Within r2SCAN, Mg4 S3 Se2 Sn1 (Imm2) is found to have an E_form of -1.29 eV atom⁻¹. Within HSE06, C1 Hf1 Ti1 (Fmmm) is found to have an E_form of -0.24 eV atom⁻¹. Within WC, Hf1 O6 Pb2 Ti1 (P4mm) (remark: doubtful: it includes the strain energy of another functional's geometry) is found to have an E_form of -2.57 eV atom⁻¹. Within PBEsol, Ba3Ti2O6 (I4/mmm) is found to have an E_form of -2.94 eV atom⁻¹.